Simulation summary

With DFT-r2SCAN, we obtain for Dy₂Cu₂Sn [P4/mbm] a rigidity modulus of 38 GPa and a Young's modulus of 100 GPa.
With DFT-r2SCAN, we obtain for Pd₂Be [I4/mmm] a rigidity modulus of 70 GPa and a Young's modulus of 187 GPa.
With r2SCAN+rVV10, we obtain for Y3Te4 [Pbam] a rigidity modulus of 27 GPa and a Young's modulus of 66 GPa.
Calculations on Au₂CdBi [P6̄m2] with DFT-r2SCAN yield a rigidity modulus of 19 GPa and a Young's modulus of 52 GPa.
Calculations on Hf₃Ge [Pm3̄m] with DFT-r2SCAN yield a rigidity modulus of 57 GPa and a Young's modulus of 149 GPa.
Calculations on MnFe3In2 [Cmmm] with DFT-r2SCAN yield a rigidity modulus of 43 GPa and a Young's modulus of 114 GPa.
Calculations on Sc₄ZrO [C2/m] with r2SCAN+rVV10 yield a rigidity modulus of 38 GPa and a Young's modulus of 99 GPa.
With DFT-r2SCAN, we obtain for TiMnSi₂ [Pbam] a rigidity modulus of 122 GPa and a Young's modulus of 290 GPa.